| Crystal | Symmetry | Case | Functional | Remark | Result |
|---|---|---|---|---|---|
| InGaZnO4 quenched into the amorphous state at 3 K ps⁻¹ | - | O atom (bonded to 1 In, 1 Ga and 1 Zn at 1.85 to 2.10 Å), undefected host, quenched structure no. 6 | r2SCAN with semicore states | such values missed their lab check; a learned potential made the glass | oxygen-17 quadrupolar coupling C_Q 5.11 MHz |
| CHCHCCHCHCHCCO* on Rh(100) | - | - | rev-vdW-DF2 | this method missed its lab check | ΔEf (vs. CH4(g), H2O(g), H2(g)) 6.98 eV |
| the aqueous oxidation of the Si-Ge bond of SiH(GeH3)(OH)-GeH3 (a cluster model of SiGe) by H2O2 with F⁻ | - | 3 further explicit waters, etchant at 1 mol/L, its parts already together, multistep oxidation | ωB97M-V/C-PCM//B3LYP-D4 | this method missed its lab check; ωB97M-V's barriers for Ge and SiGe are far above those from measured etch rates | ΔG‡ at 25 °C (maximum rise in G from the reactants or any prior minimum) 59.8 kJ mol⁻¹; log10(k_Eyring/s⁻¹) per bond at 25 °C with 1 mol/L pre-associated etchant 2.3 |
| an extra S atom in amorphous Ti42Si8N50 | - | mean over cells, most stable site half filled in equilibrium with ideal triplet S2 gas | PBEsol on rescaled r2SCAN geometries | not checked against measurements; the glass itself settled at a site, which makes this unsure; a most stable site has a host atom moved to another place, and a lower one may have been missed; a cell of the glass isn't fully settled; a site's energy may be too low, if the glass itself settled; a learned potential made the glass | gas pressure at 25 °C as log₁₀(p/bar) -92.0; gas pressure at 100 °C as log₁₀(p/bar) -71.5; gas pressure at 400 °C as log₁₀(p/bar) -35.4 |
| hydroxylated monoclinic HfO2(-111), with 2.3 terminal OH and 2.3 bridging OH per nm² | - | C atom (bonded to 2 H, N and C; one of 2 alike) of intact adsorbed HNEt2, coverage 0.76 per nm² | PBEsol ΔSCF on r2SCAN+rVV10 geometries | not checked against measurements | core-level C 1s binding-energy shift (relative to C bonded to 2 H, N and C in gaseous HNEt2) -0.59 eV |
| W substituting for Ru at the Σ9 (221)[1-10] symmetric tilt grain boundary in CsCl-type RuAl | - | one solute atom per 0.80 nm² | GGA-PBEsol | not checked against measurements; the fracture surfaces are metastable | Rice-Wang embrittlement energy per solute atom, signed negative for embrittlers and positive for cohesion enhancers, solute at its lowest-energy site on either fracture surface -0.88 eV |
| gas-phase reaction SiBr2(OH)2 + H2O → SiBr(OH)3 + HBr | - | - | ωB97M-V//ωB97X-D3(BJ) | - | H(products) − H(reactants) at 298 K -28.8 kJ mol⁻¹; ΔG_rxn (100 °C, 1 bar) -25.8 kJ mol⁻¹; ΔG_rxn (200 °C, 1 bar) -25.2 kJ mol⁻¹; ΔG_rxn (300 °C, 1 bar) -24.8 kJ mol⁻¹; ΔG_rxn (400 °C, 1 bar) -24.5 kJ mol⁻¹ |
| baddeleyite (ZrO2) | - | Cr-on-Zr substitution (CrZr), charge 0, spin 1, about C1 symmetry, nucleus: Cr with 6 O at 1.79 to 2.33 Å, part of the defect and with the most spin | HSE | - | site spin magnetisation (Voronoi-cell integration) 2.062 electrons; local s-channel spin population (PAW-sphere projection) 0.020 electrons; p-orbital spin population in the atom's PAW sphere 0.017 electrons; integrated d spin density inside the atomic PAW sphere 2.034 electrons |
| indium aluminum arsenide (InAl3As4) | P-43m, no. 215 | Zn-on-In substitution (ZnIn), chemically ordered alloy | DD-RSH-CAM | this method missed its lab check | highest thermodynamically stable charge state 0.00 e; lowest stable charge state -1 e |
| C_Si at the coincidence interface of tetragonal MoSi2(110) with wurtzite AlN(000-1) terminated by N | - | substituting on the most open Si site, one solute atom per 0.71 nm², matched at 4:9 surface cells, rotated by 0.1°, AlN strained by -2.8% and -3.1% | r²SCAN | not checked against measurements; an idealized interface, with no sites tried inside the AlN | solute segregation energy, referenced to a substitutional site in bulk MoSi2 (negative values favour segregation) -1.23 eV |
| diffusion of the interstitial O along the Σ11 (113)[1-10] symmetric tilt grain boundary in L12 Al3Sc | - | - | RPBE | not checked against measurements | migration energy barrier in the [1-10] direction 0.99 eV; migration energy barrier in the [33-2] direction 1.35 eV; minimum migration barrier over directions, relative to the bulk value 0.47 eV; migration barrier in the easiest direction minus the bulk's, plus the segregation energy -0.52 eV |
| α-GaN | - | Os-on-Ga substitution (OsGa), charge 0, spin 1/2, about Cs symmetry, nucleus: Os with 4 N at 1.98 to 2.07 Å, part of the defect and with the most spin | HSE | transition-metal guests' couplings missed their lab check; the orbital term is left out, and may be large; the isotropic part lacks core polarization; in a test radical the isotropic part was over 25% off the all-electron value | ¹⁸⁹Os anisotropic hyperfine parameter b (A∥ = a + 2b) 91.4 MHz |
| the reaction Si2Cl6* → 2 SiCl3* on Si-terminated NbSi2(10-12) precovered with 6.5 CH3 per nm² | - | 1.53 nm² cell | harmonic transition-state theory on optB88-vdW//rev-vdW-DF2 | the same calculation in rev-vdW-DF2 missed its lab check on clean surfaces' barriers; the surface itself rearranges; the layer rearranges into a higher form than its reference, and a lower one may exist; may include a further rebuilding of the surface; any barrier to entering the layer is left out; may be too fast, as any rise to the separated fragments isn't counted; further bonds break past the saddle | common logarithm of the reaction probability per surface collision from the gas phase at 300 °C, layer blocking not included -13.9 |
| rock-salt MgO | - | vacancy–Ca defect pair (VMg–CaMg), at the lowest point of the migration energy curve | r²SCAN | not checked against measurements | lowest principal value of the defect elastic dipole, q = -2, Fermi energy at the valence-band maximum (expansion positive) 12.3 eV; intermediate principal value of the elastic dipole tensor (positive = expansive) for charge state -2, Fermi level at the VBM 14.1 eV; highest elastic dipole principal value for the defect with charge -2, Fermi level at the top of the valence band (expansion positive) 16.3 eV |
| α-cristobalite SiO2(101) surface with 4.9 single silanol groups/nm² | - | reaction Sn-O-H* + AlMe3 → Sn-O-AlMe2* + CH4 (next cycle's ligand exchange; following O-H* + SnCl4 → O-SnCl3* + HCl and then O-SnCl3* + H2O → O-SnCl2(OH)* + HCl and then O-SnCl2(OH)* + H2O → O-SnCl(OH)2* + HCl and then O-SnCl(OH)2* + H2O → O-Sn(OH)3* + HCl; the grafted Sn is bonded to one O and one OH of the surface), calculated in a cell of 1.63 square nanometers | HSE06-D3(BJ)//r2SCAN+rVV10 | the starting surface has a lower form | calculated initial band gap Eg of the thin slab with its surface states 6.18 eV; highest occupied level of the slab relative to the vacuum level before the reaction -8.82 eV; pre-reaction slab LUMO (vs. vacuum) -2.64 eV; calculated thin-slab band gap including surface states at the transition state 4.36 eV; calculated E_gap (thin slab, incl. surface states, after reaction, any gas product removed) 3.96 eV; highest occupied level of the slab relative to the vacuum level after the reaction and removal of any gaseous product -6.66 eV |
| transition structure for formation of WH2(O)F2 and SiH3F via gas-phase ligand exchange of WH(O)F3 with SiH4 | - | via the spin-singlet route | ωB97X-V | - | magnitude of ν_imag 189 cm^-1; W–Si distance for the extra bond between the two reactants 3.00 Å; W-Si MBO (additional reactant–reactant bond) 0.22; Hirshfeld group charge Q of the atoms originating from the first reactant -0.07 e |